Computed values

According to DFT-PBEsol, Ti4CoNi3 (Amm2) has a cell volume per atom of 13 Å³/atom.
At the DFT-PBEsol level, MoCo2Ni (I-4m2) shows a bulk elastic modulus of 270 GPa.